Simulation summary

Formula	Space group	Case	Method	Result
NaInS2	R-3m	wavelength: 250, thickness: 2000, diameter: 50, bias: 3, gap: HSE06, bands: semilocal	AMSET (on r2SCAN's bands)	μ$_{n}$ (photodiode) 46.0 cm²/(V s); hole drift mobility in the photodiode 12.2 cm²/(V s)
monoclinic Ga$_{2}$Si$_{2}$O$_{7}$	P2$_{1}$/c, no. 14	-	harmonic phonons in HSE06 (as a correction to r2SCAN's)	average phonon frequency (HSE06) 488 cm^-1; harmonic ZPVE at the HSE06 level 90.7 meV/atom; wavenumber of the softest cell-doubling phonon with the HSE06 hybrid functional (negative when imaginary) 68 cm^-1; highest HSE06 phonon frequency 1234 cm^-1; rms vibrational amplitude of oxygen along a single axis at 0 K with the HSE06 hybrid functional 0.0548 Å; ⟨F⟩_O (HSE06) 348 N/m
FeCoSi	Pnma	j: 1.2, double counting: fixed, bands: r2scan, kelvin: 600	r2SCAN+DMFT at 600 K with J = 1.2 eV and a fixed double counting	sensitivity of the electrical resistivity to a factor-of-ten decrease in the assumed scattering rate 5 %; DMFT power factor in the paramagnetic state at 600 K 0.0 μW/(cm K²); electronic contribution to the thermal conductivity of the paramagnetic phase at 600 K (DMFT) 10.0 W m⁻¹ K⁻¹
tetragonal BaLa$_{8}$Co$_{4}$	I4/m, no. 87	-	r2SCAN, from the optical spectrum	free-carrier plasma frequency ω$_{p}$ 1.99 eV